| Crystal | Symmetry | expt. | Functional | Result |
|---|---|---|---|---|
| bismuth(III) bromide | Pnnm, #58 | BiBr3 (P21/c): density = 5.7 g/cm³ (298 K) | r²SCAN+D4 | density 5.38 g cm⁻³; energy above the convex hull of competing phases 20 meV/atom |
| BaSrNCl | R3m | - | r²SCAN+rVV10 | density 4.59 g cm⁻³; energy above the convex hull of competing phases 3 meV/atom; cohesive energy E_c 4.27 eV/atom |
| Br2Cd3Se2 | Pmc21, #26 | - | r²SCAN+D4 | density 4.99 g cm⁻³ |
| ZrMnSi | Pnma | - | r2SCAN | density 5.94 g cm⁻³; energy above the convex hull of competing phases -78 meV/atom; cohesive energy E_c 5.30 eV/atom; total DOS at the Fermi energy 0.24 per eV per atom |
| CuHfNaSSe2 | Cmcm, #63 | - | r2SCAN | density 6.04 g cm⁻³; energy above the convex hull of competing phases 13 meV/atom; cohesive energy E_c 4.50 eV/atom |
| BaIn4P | Cmmm, #65 | - | r2SCAN | density 6.04 g cm⁻³; energy above the convex hull of competing phases 196 meV/atom; cohesive energy E_c 2.85 eV/atom; total DOS at the Fermi energy 0.39 per eV per atom |
| SrBe3O4 | P-62c | - | r2SCAN | density 3.65 g cm⁻³; energy above the convex hull of competing phases -10 meV/atom; cohesive energy E_c 6.06 eV/atom |
| MAX-phase CGeV2 | - | density = 6.5 g/cm³ | r2SCAN | density 6.60 g cm⁻³; energy above the convex hull of competing phases -34 meV/atom; cohesive energy E_c 5.75 eV/atom; total DOS at the Fermi energy 0.62 per eV per atom |
| GaInMgTe4 | I-4, #82 | - | r²SCAN+rVV10 | density 5.13 g cm⁻³; cohesive energy E_c 3.08 eV/atom |
| BiF5Hg2 | Pmc21, #26 | - | r2SCAN | density 7.83 g cm⁻³; cohesive energy E_c 2.89 eV/atom |
| Bi2ReZr6 | P-62m, #189 | - | r2SCAN | density 9.32 g cm⁻³; energy above the convex hull of competing phases 0 meV/atom; cohesive energy E_c 5.50 eV/atom; total DOS at the Fermi energy 0.77 per eV per atom |
| lithium hydrogen fluoride | R-3m, #166 | density = 2.22 g/cm³ | rev-vdW-DF2 | density 2.22 g cm⁻³; energy above the convex hull of competing phases -23 meV/atom |
| PbTe | R-3m | PbTe (Fm-3m): density = 8.16 g/cm³ (given as specific gravity), cohesive energy = 465 kJ/mol (heats of formation) | r²SCAN+rVV10 | density 8.07 g cm⁻³; energy above the convex hull of competing phases 17 meV/atom; cohesive energy E_c 3.25 eV/atom |
| CaPt2Si | I4/mcm | - | r2SCAN | density 10.39 g cm⁻³; energy above the convex hull of competing phases 338 meV/atom; cohesive energy E_c 5.27 eV/atom; total DOS at the Fermi energy 0.23 per eV per atom |
| FNbO3Sn | Pna21, #33 | - | r²SCAN+rVV10 | density 5.45 g cm⁻³; cohesive energy E_c 5.83 eV/atom |
| NaPt2Sr2 | Immm, #71 | - | r2SCAN | density 7.56 g cm⁻³; energy above the convex hull of competing phases 65 meV/atom; cohesive energy E_c 3.86 eV/atom; total DOS at the Fermi energy 0.33 per eV per atom |
| Li2YSbS4 | C2 | - | r2SCAN | density 3.54 g cm⁻³; energy above the convex hull of competing phases 10 meV/atom; cohesive energy E_c 4.14 eV/atom |
| I6PbTh | R3, #146 | - | rev-vdW-DF2 | density 5.52 g cm⁻³ |
| BaNiO2 | Cmcm | - | r2SCAN | density 5.46 g cm⁻³; energy above the convex hull of competing phases 47 meV/atom; cohesive energy E_c 5.11 eV/atom |
| InMg2Te4Y | R3m, #160 | - | r²SCAN+rVV10 | density 4.67 g cm⁻³; cohesive energy E_c 3.62 eV/atom |
| NaPt3Sb3Zr2 | Imm2, #44 | - | r²SCAN+rVV10 | density 9.86 g cm⁻³; cohesive energy E_c 5.40 eV/atom |
| SrNb2O6 | P-31m | SrNb2O6 (monoclinic, P21/c): density = 5.11 g/cm³ (298 K) | r2SCAN | density 4.73 g cm⁻³; energy above the convex hull of competing phases 34 meV/atom; cohesive energy E_c 6.62 eV/atom |
| Cs2GeTeSe2 | C2/m | - | r²SCAN+rVV10 | density 4.41 g cm⁻³; energy above the convex hull of competing phases 4 meV/atom; cohesive energy E_c 3.24 eV/atom |
| Y3ZnC | Cmcm | - | r2SCAN | density 5.00 g cm⁻³; energy above the convex hull of competing phases 41 meV/atom; cohesive energy E_c 4.65 eV/atom; total DOS at the Fermi energy 0.69 per eV per atom |